Simulation summary

compound  space group  case  functional  result  experiment
Ag2HfGeO5  P212121  -  DFT (r2SCAN)  D_calc 7.62 g/cc; energy above the lowest-energy combination of other phases 39 meV per atom; atomisation energy per atom 5.25 eV per atom  -
CoZnB  P6/mmm  -  DFT (r2SCAN)  D_calc 6.36 g/cc; energy above the lowest-energy combination of other phases 322 meV per atom; atomisation energy per atom 4.00 eV per atom; DOS at the Fermi level 0.13 per eV per atom  -
Y5AsP3  Cm  -  DFT (r2SCAN)  D_calc 4.47 g/cc; energy above the lowest-energy combination of other phases 24 meV per atom; atomisation energy per atom 5.37 eV per atom; DOS at the Fermi level 0.26 per eV per atom  -
CuGa3O5  P21/m  -  DFT (r2SCAN)  D_calc 6.06 g/cc; energy above the lowest-energy combination of other phases 11 meV per atom; atomisation energy per atom 4.78 eV per atom  -
Ga2SnVO4  P-1  -  r2SCAN+U+rVV10  D_calc 6.07 g/cc; energy above the lowest-energy combination of other phases 67 meV per atom; DOS at the Fermi level 0.08 per eV per atom  -
Mg2MnAl2  I4/mmm  -  DFT (r2SCAN)  D_calc 3.01 g/cc; energy above the lowest-energy combination of other phases 66 meV per atom; atomisation energy per atom 2.86 eV per atom; DOS at the Fermi level 0.40 per eV per atom  -
Li4CaSeI4  P3m1  -  DFT (r2SCAN)  D_calc 3.49 g/cc; energy above the lowest-energy combination of other phases 37 meV per atom; atomisation energy per atom 3.13 eV per atom  -
ZrTa4Mn5  R-3m  -  DFT (r2SCAN)  D_calc 12.54 g/cc; energy above the lowest-energy combination of other phases 65 meV per atom; atomisation energy per atom 5.43 eV per atom; DOS at the Fermi level 0.37 per eV per atom  -
MgMn4Ge3  P4mm  -  DFT (r2SCAN)  D_calc 5.87 g/cc; energy above the lowest-energy combination of other phases 63 meV per atom; atomisation energy per atom 3.45 eV per atom; DOS at the Fermi level 0.38 per eV per atom  -
CaGa4As4  P-3m1  -  r2SCAN+rVV10  D_calc 5.04 g/cc; energy above the lowest-energy combination of other phases 29 meV per atom; atomisation energy per atom 3.55 eV per atom  -
Ti2NiGe2  P21/m  -  DFT (r2SCAN)  D_calc 6.76 g/cc; energy above the lowest-energy combination of other phases 72 meV per atom; atomisation energy per atom 5.00 eV per atom; DOS at the Fermi level 0.61 per eV per atom  -
Ga5Ge3  P6/mmm  -  DFT (r2SCAN)  D_calc 6.41 g/cc; energy above the lowest-energy combination of other phases 215 meV per atom; atomisation energy per atom 3.01 eV per atom; DOS at the Fermi level 0.43 per eV per atom  -
Zr2AuIn2  Pmm2  -  DFT (r2SCAN)  D_calc 9.04 g/cc; energy above the lowest-energy combination of other phases 15 meV per atom; atomisation energy per atom 4.45 eV per atom; DOS at the Fermi level 0.27 per eV per atom  -
SrCa2C3O  Pnma  -  DFT (r2SCAN)  D_calc 3.34 g/cc; energy above the lowest-energy combination of other phases 89 meV per atom; atomisation energy per atom 5.51 eV per atom  -
LaSc2NbS6  P21/c  -  r2SCAN+rVV10  D_calc 4.01 g/cc; energy above the lowest-energy combination of other phases 69 meV per atom; atomisation energy per atom 5.84 eV per atom  -
MnAu6Zn  C2/m  -  DFT (r2SCAN)  D_calc 16.04 g/cc; energy above the lowest-energy combination of other phases 20 meV per atom; atomisation energy per atom 3.33 eV per atom; DOS at the Fermi level 0.26 per eV per atom  -
TaCoB  P-62m  treated as non-magnetic  DFT (r2SCAN)  D_calc 12.91 g/cc; atomisation energy per atom 6.85 eV per atom; DOS at the Fermi level 0.88 per eV per atom  -
HfIr3B2  P6/mmm  -  DFT (r2SCAN)  D_calc 16.75 g/cc; energy above the lowest-energy combination of other phases 135 meV per atom; atomisation energy per atom 7.28 eV per atom; DOS at the Fermi level 0.36 per eV per atom  -
TiMo2Be9  R-3m  -  DFT (r2SCAN)  D_calc 4.52 g/cc; energy above the lowest-energy combination of other phases -11 meV per atom; atomisation energy per atom 4.46 eV per atom; DOS at the Fermi level 0.12 per eV per atom  -
Co3(AsO4)2  P-1  -  r2SCAN+U  D_calc 4.76 g/cc; energy above the lowest-energy combination of other phases 23 meV per atom  Co3(AsO4)2 (P21/c): density = 5.2 g/cm³ (single crystal, X-ray density, X-ray diffraction)
ScW2Ge  P-1  -  DFT (r2SCAN)  D_calc 11.54 g/cc; energy above the lowest-energy combination of other phases 77 meV per atom; atomisation energy per atom 6.33 eV per atom  -
CaZnHf2N4  P63mc  -  DFT (r2SCAN)  D_calc 8.55 g/cc; energy above the lowest-energy combination of other phases 25 meV per atom; atomisation energy per atom 5.90 eV per atom  -
Pd3Bi  Pm-3m  -  r2SCAN+rVV10  D_calc 12.91 g/cc; atomisation energy per atom 4.20 eV per atom; DOS at the Fermi level 0.958 per eV per atom  -
TiGe5  Pmma  -  DFT (r2SCAN)  D_calc 5.99 g/cc; energy above the lowest-energy combination of other phases 282 meV per atom; atomisation energy per atom 3.95 eV per atom; DOS at the Fermi level 0.39 per eV per atom  -